DFT results

r²SCAN+rVV10//rev-vdW-DF2 run on elementary step CNH* → NH* + C* on the Si termination of MnP-type RhSi(011) in the b < a < c cell setting (remark: the same calculation in rev-vdW-DF2 missed its lab check; the barrier may be too low, as DFT didn't follow the whole path) finished: energy barrier for the surface reaction from the adsorbed initial state = 2.48 eV
HSE06 on r²SCAN geometries run on a-InGaZnO (In:Ga:Zn = 1:3:2), O atom (bonded to 2 Ga and 1 Zn; 2.79 Å from the defect) at interstitial H (charge -1; as H on metal; nearest metals Zn at 1.7 Å, Zn at 2.1 Å, Ga at 2.5 Å, In at 3.2 Å and Zn at 3.4 Å) (remark: such values missed their lab check; a learned potential made the glass; usually not the lowest form at this charge) finished: nuclear quadrupole coupling constant C_Q of ¹⁷O = -3.96 MHz
r2SCAN run on InGaZnO4 (amorphous, low density, 5.53 g/cm³), Zn atom (bonded to 4 O; 3.42 Å from the defect) at an O vacancy holding one H (charge -1; as H on metal; the missing O was bonded to 1 Ga and 2 Zn; nearest metals Ga at 1.6 Å, Zn at 2.4 Å, Zn at 2.8 Å, Zn at 3.3 Å and Ga at 3.3 Å) (remark: not checked against measurements; a learned potential made the glass; metals trap two of the electrons, and in HSE06 such forms are almost never as stable as charge +1; without the cell's charged background, about 0.2 eV higher per unit of positive charge; with the core hole its sign may differ) finished: initial-state Zn 1s binding energy relative to the average for zinc in the defect-free film = 0.03 eV, initial-state chemical shift of the Zn 1s XPS binding energy from the same atom's defect-free value = 0.24 eV
rev-vdW-DF2 run on NH3* dissociation to NH2* + H* on CH2CHCH2/Mo(110) with 1.8 CH2CHCH2 species/nm², 1.12 nm² cell finished: d(N–H) at the transition state for the bond being cleaved = 1.32 Å, ν‡ (magnitude of the imaginary frequency, fixed slab) = 1270 cm-1, net adsorbate charge at the transition state from Bader analysis = -0.34 e, zero-point energy contribution to the forward activation barrier = -0.19 eV
r²SCAN ΔSCF on r²SCAN+rVV10 geometries run on bare monoclinic ZrO2(-111), surface O atom (bonded to 3 Zr; 0.9 Å below the surface's top heavy atom; one of 6 alike) (remark: its lab check passed, but had no case like this) finished: binding energy Eb of the oxygen 1s level with respect to the vacuum level on a scale anchored to one measured peak = 534.73 eV, ΔEB(O 1s) relative to the substrate line = -0.42 eV, O 1s core-level shift excluding final-state screening, relative to the same line of the substrate = -0.57 eV, relaxation contribution to the O 1s chemical shift with respect to the substrate peak = 0.15 eV
optB86b-vdW on r²SCAN geometries run on Ti2CN [I41/amd], cobalt–vacancy pair moving on the titanium sublattice, an ordered alloy (remark: not checked against measurements) finished: binding energy of the solute–vacancy pair (positive values mean binding) = 0.22 eV
r²SCAN+rVV10 run on non-crystalline SiO2 with 4.1 surface OH groups per square nanometer, reaction O-H* + Hf(MeCp)2Me2 → O-Hf(MeCp)2Me* + CH4 (Hf(MeCp)2Me2 = dimethylbis(methylcyclopentadienyl)hafnium) at a full inhibitor layer of bis(dimethylamino)dimethylsilane (bound by SiMe2(NMe2)2 + H* → SiC4H12N* + C2H7N; 2.1 per nm²), 1.45 nm² cell (remark: one patch of a glass that a learned potential made; the slab has a lower form) finished: reacting H-C distance at the transition state = 1.44 Å, reacting Hf-O distance at the transition state = 2.62 Å, reacting O-H distance at the transition state = 1.13 Å, reacting Hf-C distance at the transition state = 2.48 Å
optB88-vdW//r²SCAN+rVV10 run on bare TiN(100), hexafluoroacetylacetone (enol) adsorbed, 1.16 nm² cell (remark: not checked against measurements) finished: molecular adsorption energy (negative if bound) = -3.03 eV
r²SCAN on PBEsol geometries run on CoSi [P213], vacancies created by randomly removing Si atoms, 3.1 per 100 lattice sites, or 6% of the Si sites, begun with parallel moments (remark: this functional tends to overestimate metals' moments) finished: average magnitude of the atomic magnetic moments = 0.20 Bohr magnetons, largest absolute magnetic moment on any atom = 1.36 Bohr magnetons
PBEsol on HSE06 geometries run on Si, interstitial zirconium, charge +2, spin 1, about C3v symmetry, nucleus: Si with 4 Si at 2.35 Å, 6.12 Å from the atom with the most spin, mean of 6 alike finished: net spin within the atom's Voronoi cell = 0.010 electrons
r²SCAN+rVV10 run on bare platinum(111), reaction RuCpEt(CO)2 → Ru(C5H5)(CO)2* + Et* (RuCpEt(CO)2 = dicarbonyl(cyclopentadienyl)(ethyl)ruthenium), 1.07 nm² cell (remark: its electronic state is in doubt) finished: Bader charge of the reacting Pt atom at the transition state = 0.01 e, Bader charge of the reacting Ru atom at the transition state = 0.77 e, Bader charge of the reacting C atom at the transition state = -0.24 e
scalar-relativistic r²SCAN run on isolated neutral As–Re diatomic system, lowest electronic state found, the interaction energy over the bare nuclei's repulsion (remark: not checked against measurements) finished: screening function at r = 0.35 Å = 0.0835, screening function at r = 0.4 Å = 0.0650, screening function at r = 0.45 Å = 0.0515, screening function at r = 0.5 Å = 0.0411, screening function at r = 0.6 Å = 0.0258, screening function at r = 0.7 Å = 0.0166